{"compound": "GdPt2In", "system": "(10-10) film, about 8 Å thick, with Y for the outermost Gd", "method": "HSE06", "magnetization M [μB/atom]": 0.9}
{"compound": "half-Heusler LuPtSb", "space_group": "F4̄3m, No. 216", "system": "(110) face, 9.1 Å thick film", "method": "PBEsol", "remark": "doubtful", "WF [eV]": 3.7}
{"compound": "NbCo3C4", "space_group": "Pm-3m", "method": "r2SCAN", "enthalpy of formation [eV/atom]": 0.5}
{"compound": "Cr1 V5", "space_group": "P6₃/mmc, No. 194", "method": "PBEsol", "wavenumber of the lowest-lying optical phonon at the Brillouin zone centre (negative if imaginary) [cm^-1]": 153.3}
{"compound": "Ca1 In2 Pt4 Y1", "space_group": "P6̄m2, No. 187", "method": "HSE06", "average DOS within approximately ±0.4 eV of the Fermi level [states/eV per atom]": 0.370}
{"compound": "Hg1 S1 Sn1", "space_group": "P2₁/m, No. 11", "method": "HSE06", "calculated band-gap energy [eV]": 0.0}
{"compound": "Mg5 Y1", "space_group": "R32, No. 155", "method": "optB88-vdW", "average DOS within approximately ±0.4 eV of the Fermi level [states/eV per atom]": 0.636}
{"compound": "Ag1 Ca2 N1", "space_group": "Cmcm, No. 63", "system": "(110) face, 10.4 Å thick film", "method": "HISS", "remark": "doubtful: it includes the strain energy of another functional's geometry", "E_surf [J/m^2]": 1.2}
{"compound": "Hf2 S3 Se3 V1", "space_group": "Cm, No. 8", "system": "two-dimensional crystal, thickness of 2 layers", "method": "HSE12s", "magnetization M [μB/atom]": 0.2}
{"compound": "ZnO2", "space_group": "Pa-3", "system": "(110) surface, 5.2 Å film", "method": "HSE06", "E_vac − E_CBM [eV]": 3.4}
{"compound": "Cu2 Mo1 Pt3", "space_group": "P4/mmm, No. 123", "system": "(101) face, 10.7 Å thick film", "method": "r2SCAN+SOC", "WF [eV]": 5.1}
{"compound": "C1 Ga6 Ti10", "space_group": "P3̄1m, No. 162", "system": "zinc at the gallium position, site fraction 1/18", "method": "PBEsol", "ΔE_sub [eV]": 1.0}
{"compound": "Ru3Co", "space_group": "P-6m2", "system": "neutral Co-on-Ru antisite (next to 3 Co and 9 Ru), 36-atom cell, Co-rich", "method": "PET-OMat-S (machine-learned potential)", "energy of formation [eV]": 0.3}
{"compound": "Cu1 Nb1 Pd6", "space_group": "P4/mmm, No. 123", "system": "neutral niobium vacancy, calculated in a cell of 32 atoms", "method": "r2SCAN+rVV10", "average DOS within approximately ±0.4 eV of the Fermi level [states/eV per atom]": 0.883}
{"compound": "ordered Sc₃SiTe₁.₅Se₀.₅", "space_group": "P1̄, No. 2", "system": "neutral selenium on the tellurium site (site 1 of 2), calculated in a cell of 36 atoms", "method": "PBEsol", "average DOS within approximately ±0.4 eV of the Fermi level [states/eV per atom]": 0.368}
{"compound": "Hg1 Ir1 La2 Rh2", "space_group": "C2/m, No. 12", "method": "r2SCAN", "volume [Å3/atom]": 20}